Task: estimate the hybrid DFT (HSE06) result for MnP-type zirconium monotelluride(110) surface (10.0 Å thick film) (remark: doubtful: it includes the strain energy of another functional's geometry).
Answer: surface energy per unit area 1.19 J/m²

Task: estimate the r²SCAN+SOC result for the (010) facet of orthorhombic Ru3CuAl8 intermetallic [Immm] (4.2 Å thick film) (remark: doubtful: it includes the strain energy of another functional's geometry).
Answer: surface energy per unit area 1.74 J/m²

Task: estimate the MACE-MPA-0 (machine-learned potential) result for the (100) surface of IrCo5Ni [I4mm] (6.3 Å film).
Answer: surface energy per unit area 2.45 J/m²

Q: What does DFT (PBEsol) give for the (010) facet of orthorhombic YTaN2 (yttrium tantalum nitride) [Pnma] (6.4 Å thick film)?
A: The surface energy per unit area is 2.25 J/m².

Q: What does DFT (r2SCAN) give for the (110) facet of orthorhombic TiV2Ir intermetallic [Ama2] (7.8 Å thick film)?
A: The surface energy per unit area is 3.06 J/m².

Task: estimate the DFT-LDA result for the (11-20) facet of trigonal MgLaNi2P2 (magnesium lanthanum nickel phosphide) [P-3m1] (5.9 Å thick film) (remark: doubtful: it includes the strain energy of another functional's geometry).
Answer: surface energy per unit area 1.52 J/m²

Q: What does DFT (r2SCAN) give for the (11-20) facet of trigonal VCo2NiSi5 (vanadium cobalt nickel silicide) [P3m1] (3.8 Å thick film)?
A: The surface energy per unit area is 2.05 J/m².

Task: estimate the hybrid DFT (HSE06) result for trigonal RbGaSbH(11-20) surface [P3m1] (4.4 Å thick film).
Answer: surface energy per unit area 0.33 J/m²

Q: What does vdW-DF3-opt2 give for the (110) facet of tetragonal AuCu intermetallic [I41/amd] (12.0 Å thick film) (remark: doubtful: it includes the strain energy of another functional's geometry)?
A: The surface energy per unit area is 1.48 J/m².

Q: What does PBEsol+D3 give for tetragonal ordered In0.2Al0.8N(100) surface [I-4] (10.6 Å thick film) (remark: doubtful: it includes the strain energy of another functional's geometry)?
A: The surface energy per unit area is 3.91 J/m².

Task: estimate the DFT (r2SCAN) result for the (100) facet of tetragonal YRh3P (yttrium rhodium phosphide) [I4mm] (5.9 Å thick film).
Answer: surface energy per unit area 1.84 J/m²

Task: estimate the DFT (r2SCAN) result for the (110) facet of tetragonal Zr2PdAl intermetallic [P4/mmm] (4.2 Å thick film).
Answer: surface energy per unit area 1.63 J/m²

Q: What does r²SCAN+SOC give for the (001) facet of cubic HfGe (hafnium germanide) [Fm-3m] (5.4 Å thick film)?
A: The surface energy per unit area is 1.07 J/m².

Task: estimate the DFT (PBEsol) result for the (110) facet of cubic ZrNiCuAl intermetallic [F-43m] (6.5 Å thick film).
Answer: surface energy per unit area 1.96 J/m²

Task: estimate the HSEsol result for monoclinic ThPo2Br2(110) surface [C2/m] (11.8 Å thick film) (remark: doubtful: it includes the strain energy of another functional's geometry).
Answer: surface energy per unit area 0.23 J/m²

Q: What does hybrid DFT (HSE06) give for monoclinic ordered Cs0.6Rb0.4I(100) surface [C2/m] (7.6 Å thick film)?
A: The surface energy per unit area is 0.21 J/m².

Q: What does GAM give for monoclinic Zn5S2SeTe2(010) surface [Cm] (6.0 Å thick film) (remark: doubtful: it includes the strain energy of another functional's geometry)?
A: The surface energy per unit area is 0.24 J/m².

Task: estimate the PET-OMAD-S (machine-learned potential) result for the (100) facet of tetragonal SrAl2Te4 (strontium aluminum telluride) [I422] (4.1 Å thick film).
Answer: surface energy per unit area 0.21 J/m²

Q: What does DFT (r2SCAN) give for orthorhombic CuNiSbS3(010) surface [P212121] (11.1 Å thick film)?
A: The surface energy per unit area is 0.66 J/m².

Q: What does MACE-MPA-0 (machine-learned potential) give for the (010) facet of monoclinic Ca2Cu2Sn intermetallic [C2/c] (8.4 Å thick film)?
A: The surface energy per unit area is 0.72 J/m².

Task: estimate the BEEF-vdW result for the (010) facet of monoclinic TaNbNi2Al4 intermetallic [Cm] (7.5 Å thick film) (remark: doubtful: it includes the strain energy of another functional's geometry).
Answer: surface energy per unit area 1.99 J/m²

Task: estimate the r²SCAN+D3(BJ)-ATM+SOC result for the (010) facet of monoclinic Rb3LaCl6 (rubidium lanthanum chloride) [C2/m] (12.0 Å thick film) (remark: doubtful: it includes the strain energy of another functional's geometry).
Answer: surface energy per unit area 0.20 J/m²

Task: estimate the DFT (PBEsol) result for the (11-20) facet of hexagonal SrCuBi intermetallic [P-6m2] (18.2 Å thick film).
Answer: surface energy per unit area 0.78 J/m²

Task: estimate the HSEsol result for the (110) surface of Zr3Ni [Cmcm] (12.3 Å film) (remark: doubtful: it includes the strain energy of another functional's geometry).
Answer: surface energy per unit area 2.06 J/m²